{"formula": "Ru(C2H5)Cl3* dissociation into RuCl3* and C2H5* on Ru(0001)", "xc": "harmonic transition-state theory on RPBE//rev-vdW-DF2", "remark": "further bonds break past the saddle", "log10 of the rate constant of the forward reaction in s⁻¹ at 200 °C": 5.2, "log10 of the rate constant of the forward reaction in s⁻¹ at 300 °C": 6.5, "log10 of the rate constant of the forward reaction in s⁻¹ at 400 °C": 7.5, "log10(k_rev/s⁻¹) at 300 °C, per site at unit coverages": 7.7}
{"formula": "SiOH(ads) → OH(ads) + Si(ads) on Si-terminated Mo5Si3(110)", "xc": "harmonic transition-state theory on RPBE//rev-vdW-DF2", "log10 of the rate constant of the forward reaction in s⁻¹ at 200 °C": 0.5, "log10 of the rate constant of the forward reaction in s⁻¹ at 300 °C": 2.6, "log10 of the rate constant of the forward reaction in s⁻¹ at 400 °C": 4.1, "log10(k_rev/s⁻¹) at 300 °C, per site at unit coverages": 7.4}
{"formula": "reaction Ti(NH2)(Cp)* + H* → Ti(NH2)* + CpH* on N/Ti-terminated TiN(100)", "xc": "harmonic transition-state theory on r²SCAN+rVV10//rev-vdW-DF2", "remark": "the same calculation in rev-vdW-DF2 missed its lab check on barriers; a lower minimum lies just before the saddle; only an estimate, as no saddle converged", "log10 k_fwd (s⁻¹ per site, unit coverages) at 200 °C": -14.8, "log10 k_fwd (s⁻¹ per site, unit coverages) at 300 °C": -9.9, "log10 k_fwd (s⁻¹ per site, unit coverages) at 400 °C": -6.4}
{"formula": "dissociation of adsorbed CH3NH into adsorbed CH3N and H on Si/Ti-terminated C54 TiSi2(131) (a < b < c setting)", "xc": "harmonic transition-state theory on RPBE//rev-vdW-DF2", "log10 of the rate constant of the forward reaction in s⁻¹ at 200 °C": 2.3, "log10 of the rate constant of the forward reaction in s⁻¹ at 300 °C": 4.2, "log10 of the rate constant of the forward reaction in s⁻¹ at 400 °C": 5.6, "log10(k_rev/s⁻¹) at 300 °C, per site at unit coverages": 0.3}
{"formula": "reaction Ta(CO)* → Ta* + CO* on N-terminated ε-TaN(10-11)", "xc": "harmonic transition-state theory on rev-vdW-DF2", "remark": "this method missed its lab check on barriers", "log10 of the rate constant of the forward reaction in s⁻¹ at 200 °C": 1.6, "log10 of the rate constant of the forward reaction in s⁻¹ at 300 °C": 3.7, "log10 of the rate constant of the forward reaction in s⁻¹ at 400 °C": 5.2}
{"formula": "the reaction CH2OH* → HCHO* + H* on Rh(111)", "xc": "harmonic transition-state theory on optB88-vdW//rev-vdW-DF2", "remark": "the same calculation in rev-vdW-DF2 missed its lab check on barriers", "log10 of the rate constant of the forward reaction in s⁻¹ at 200 °C": 7.0, "log10 of the rate constant of the forward reaction in s⁻¹ at 300 °C": 8.1, "log10 of the rate constant of the forward reaction in s⁻¹ at 400 °C": 8.8, "log10(k_rev/s⁻¹) at 300 °C, per site at unit coverages": 5.7}
{"formula": "SiH2F(a) → SiH2(a) + F(a) on the Si-terminated (111) face of CoSi2", "xc": "harmonic transition-state theory on r²SCAN+rVV10//rev-vdW-DF2", "remark": "the same calculation in rev-vdW-DF2 missed its lab check on barriers", "log10 of the rate constant of the forward reaction in s⁻¹ at 200 °C": 8.5, "log10 of the rate constant of the forward reaction in s⁻¹ at 300 °C": 9.1, "log10 of the rate constant of the forward reaction in s⁻¹ at 400 °C": 9.6, "log10(k_rev/s⁻¹) at 300 °C, per site at unit coverages": 9.0}
{"formula": "elementary step CHC* + O* → C2* + OH* on Mo(111)", "xc": "harmonic transition-state theory on optB88-vdW//rev-vdW-DF2", "remark": "the same calculation in rev-vdW-DF2 missed its lab check on barriers", "log10 k_fwd (s⁻¹ per site, unit coverages) at 200 °C": 3.4, "log10 k_fwd (s⁻¹ per site, unit coverages) at 300 °C": 5.1, "log10 k_fwd (s⁻¹ per site, unit coverages) at 400 °C": 6.2, "log10(k_rev/s⁻¹) at 300 °C, per site at unit coverages": 7.2}